Formula & Space group & Case & Theory & Result \\
\hline
monoclinic MoOF$_{3}$ (molybdenum oxide trifluoride) & #14 & - & HSEsol & energy of formation -2.43 eV per atom \\
trigonal Ge$_{3}$TeSe$_{2}$ & #164 & - & optB86b-vdW & volume 25.4 Å³ per atom \\
tetragonal Ta-Ga compound TaGa$_{2}$ & #141 & (114) face & DFT-r2SCAN & surface energy 1.25 J/m² \\
tetragonal Pd-Cd-In compound Pd$_{5}$Cd$_{2}$In & #139 & (114) face & r2SCAN+rVV10 & work function 4.67 eV \\
XA-type Fe$_{2}$NiAl & - & - & DFT-r2SCAN & energy of formation -0.29 eV per atom \\
rhombohedral CsLi$_{6}$NbO$_{6}$ (cesium lithium niobium oxide) & #166 & temperature: 300, mass of: Cs, mass: 85.5 & Boltzmann equation in the hybrid HSE06, with Cs's mass set to 85.5 & mean lattice thermal conductivity at 300 K by the Boltzmann equation in HSE06, with one element's mass changed 5.74 W/(m K); lattice thermal conductivity in its best direction at 300 K by the Boltzmann equation in HSE06, with one element's mass changed 5.99 W/(m K); lattice thermal conductivity in its worst direction at 300 K by the Boltzmann equation in HSE06, with one element's mass changed 5.62 W/(m K); ratio of the best direction's lattice thermal conductivity to the worst's at 300 K by the Boltzmann equation in HSE06, with one element's mass changed 1.07; mean lattice thermal conductivity with one isotope of each element at 300 K by the Boltzmann equation in HSE06, with one element's mass changed 5.78 W/(m K); mean width of the phonons, as a share of their frequency, at 300 K by the Boltzmann equation in HSE06, with one element's mass changed 2.74 % \\
tetragonal NaTlTe (sodium thallium telluride) & #129 & (103) face & r2SCAN+rVV10 & surface energy 0.36 J/m² \\
MgAl2GeN4 & Pmn21 & - & r2SCAN+rVV10 & volume 11.0 Å³ per atom \\